the gas-phase reaction V(OtBu)4 → V(OtBu)3 + OtBu | PBE0-D3(BJ) | d(V-O) to the leaving ligand in the reactant: 1.772 angstrom | overall Wiberg-Mayer bond order between the leaving ligand and the rest of the complex: 0.94 | k$_{rel}$ (relaxed force constant) of the bond undergoing dissociation: 371 N/m | Bader charge of the leaving ligand in the reactant: -0.54 e | ΔE$_{elec}$ for dissociation into unrelaxed fragments: 400 kJ/mol
the gas-phase reaction VCl3(OiPr) → VCl3 + OiPr | PBE0-D3(BJ) | d(V-O) to the leaving ligand in the reactant: 1.705 angstrom | overall Wiberg-Mayer bond order between the leaving ligand and the rest of the complex: 1.19 | k$_{rel}$ (relaxed force constant) of the bond undergoing dissociation: 458 N/m | Bader charge of the leaving ligand in the reactant: -0.37 e | ΔE$_{elec}$ for dissociation into unrelaxed fragments: 364 kJ/mol
gas-phase reaction V(NtBu)(OMe)3 → V(NtBu)(OMe)2 + OMe | PBE0-D3(BJ) | d(V-O) to the leaving ligand in the reactant: 1.769 angstrom | overall Wiberg-Mayer bond order between the leaving ligand and the rest of the complex: 0.90 | k$_{rel}$ (relaxed force constant) of the bond undergoing dissociation: 379 N/m | Bader charge of the leaving ligand in the reactant: -0.54 e | ΔE$_{elec}$ for dissociation into unrelaxed fragments: 386 kJ/mol